rev-vdW-DF2 predicts that CH2 adsorbed on Rh(111) precovered with 7.9 CH3 per nm² (1.01 nm² cell) (remark: the layer rearranges into a higher form than its reference, and a lower one may exist; the search may have missed a lower arrangement of the layer) has a minimum adsorbate–surface C–Rh distance of 2.00 angstrom, a minimum adsorbate–surface H–Rh distance of 1.82 angstrom and a longest carbon-hydrogen bond length in the adsorbate of 1.19 angstrom.